1. trigonal Ti3TaSn2 (P-3m1): DFT (r2SCAN) energy of formation -0.33 eV/atom